Computed values

At the DFT (PBE) level, the (100) surface of HfTiN₂ in P4/nmm, No. 129 (9.4 Å thick film) shows a mean distance to the nearest neighbour of 2.100 Å, a distance between the film's outermost nuclei of 7.809 Å and a shortest distance between two atoms of 2.007 Å.